bare cubic TaN(100), distorted, reaction HfCp(NMe2)3 → Hf(C5H5)(NMe2)2* + NMe2* (HfCp(NMe2)3 = (cyclopentadienyl)tris(dimethylamido)hafnium), surface cell area 1.54 nm²; r2SCAN+rVV10 (remark: a structure isn't fully relaxed; the ideal slab's distortion is peculiar to this cell); Bader charge on the reacting Ta atom in the transition state 1.81 e; Bader charge on the reacting Hf atom in the transition state 2.13 e